Simulation summary

monoclinic La2AuP2O (C2/m), (1 1 0) slab, 4.0-Å-thick slab / HSEsol+SOC / ionization energy: 4.52 eV
CsZnBr3 (C2/m), (001) surface, 17.4 Å film / DFT (LDA) / ionization energy: 5.97 eV
monoclinic Sr2TaN3 (C2/c), (0 0 1) slab, 12.5-Å-thick slab / DFT-PBEsol / ionization energy: 4.09 eV
Ag3PSe4 (Pmn21), (100) surface, 3.9 Å film / DFT-PBEsol / ionization energy: 5.36 eV
Hf3Zr2S4Se6, nanosheet / DFT (LDA) / ionization energy: 6.02 eV
rutile MgF2 (P42/mnm), (1 1 0) slab, 9.8-Å-thick slab / DFT-HSE06 / ionization energy: 10.38 eV
monoclinic ordered Sb2S1.5Te1.5 (P2/m), nanosheet, 3-layer slab / TPSS / ionization energy: 4.87 eV
double perovskite Cs2AgAuCl6 (I4/mmm), (1 0 0) slab, 10.8-Å-thick slab / DFT-PBEsol / ionization energy: 6.19 eV
tetragonal KLiS (P4/nmm), (1 0 0) slab, 12.8-Å-thick slab / DFT-HSE06 / ionization energy: 4.65 eV
rhombohedral CdInPS (R3m), (11-20) slab, 8.3-Å-thick slab / HSE03 / ionization energy: 5.99 eV
monoclinic InGa3P2As2 (Cm), (0 1 0) slab, 4.0-Å-thick slab / BLYP+D3 / ionization energy: 5.01 eV
orthorhombic Cs3AuGe4 (Pmmn), (1 0 0) slab, 14.2-Å-thick slab / DFT-r2SCAN / ionization energy: 2.55 eV
PbZnO2 (P4mm), sheet, 1 layer / rev-vdW-DF2 (remark: doubtful) / ionization energy: 4.22 eV
orthorhombic PbSn2Te3 (Immm), (0 1 0) slab, 12.7-Å-thick slab / SCAN+rVV10 / ionization energy: 4.27 eV
tetragonal Ag2TeI4 (I4/m), (1 0 0) slab, 8.0-Å-thick slab / DFT-HSE06 / ionization energy: 6.69 eV
orthorhombic YbCoO3, (0 0 1) slab, 10.0-Å-thick slab / DFT-PBEsol (remark: 4f levels left out) / ionization energy: 4.94 eV
rhombohedral CdZn4Se2Te3 (R3m), (11-20) slab, 8.4-Å-thick slab / TM / ionization energy: 5.45 eV
trigonal RbNaHgF6 (P312), (11-20) slab, 8.8-Å-thick slab / DFT-r2SCAN / ionization energy: 7.93 eV
orthorhombic Rb2PdF3Cl (Amm2), (1 1 0) slab, 5.3-Å-thick slab / HISS / ionization energy: 6.85 eV
monoclinic Mg3SeTe2 (Cc), (0 1 0) slab, 6.7-Å-thick slab / HSEsol / ionization energy: 6.15 eV
rhombohedral Y2GeCl2 (R-3m), nanosheet, 2-layer slab / HSE12s / ionization energy: 4.46 eV
Hf2TiSe6, nanosheet / DFT-r2SCAN / ionization energy: 5.74 eV
Si (C2/m), (010) surface, 7.7 Å film, hydrogen-capped / r²SCAN+rVV10 / ionization energy: 5.56 eV
Ge2SeTe (Pmc21), sheet, 2 layers / SCAN (remark: doubtful: the cells may differ in a second way, such as a distortion that only some of them made, so their differences needn't come from the stated change) / ionization energy: 4.39 eV
orthorhombic Na2UO4 (Pbam), (1 0 0) slab, 14.2-Å-thick slab / DFT-HSE06 / ionization energy: 6.71 eV
In2SeS (Pmn21), (110) surface, 3.8 Å film / r²SCAN+D4 / ionization energy: 5.75 eV
triclinic KHSeO3 (P-1), (0 0 1) slab, 11.7-Å-thick slab / DFT-r2SCAN / ionization energy: 5.70 eV
rhombohedral NaN3, (11-20) slab, 10.9-Å-thick slab / TM / ionization energy: 5.31 eV
Mg2MnCl6, O substituting for Cl (next to 1 Mg and 2 Mn) in a sheet, 1 in 18 / HISS (remark: doubtful) / ionization energy: 7.96 eV
monoclinic B2S2O9 (C2), nanosheet, 2-layer slab / r²SCAN+D4 / ionization energy: 9.95 eV
orthorhombic BaSrMgAs2 (Cmc21), (1 0 0) slab, 4.5-Å-thick slab / DFT-PBEsol / ionization energy: 2.61 eV
InGaAl3Sb5 (Cm), (010) surface, 8.8 Å film / DFT (LDA) / ionization energy: 4.84 eV